Calculated properties

## hexagonal LaPdP (space group P6<sub>3</sub>/mmc)
r2SCAN results
volume: 21.1 Å³/atom